ZnGaNO (space group Pca21); SevenNet-l3i5 (machine-learned potential); formation energy: -0.97 eV/atom
Be3ZnSe4 (space group P-43m); HSE06; calculated bandgap energy: 3.59 eV